At the r²SCAN level, the (110) surface of La2O(CN2)2 in C2/c (ending in N over C) shows an outward relaxation of surface N atoms relative to the slab center of -0.17 Å.
At the PBE0 level, a pair made of Al incorporated on the Zn sublattice and Sn incorporated on the Zn sublattice (AlZn–SnZn) in zincite (ZnO) shows a pairing energy for (Al_Zn-Sn_Zn)³⁺ from Al_Zn⁺ + Sn_Zn²⁺ (positive means attraction) of -0.78 eV.
At the r²SCAN level, a CaAl₂Ge₂(10-10) slab in P-3m1, no. 164 (half a plane of Ca termination above AlGe) shows a work function φ of 2.77 eV.
According to r²SCAN, the (110) surface of NdFe4Al8 in I4/mmm (ending in half a plane of Al over NdFe2) has a work function φ of 3.87 eV.